Simulation summary

crystal; system; method; widest C–Rh–Cl angle [°]
gaseous RhCl(CO)3; name: tricarbonylchlororhodium; ωB97X-D3(BJ); 180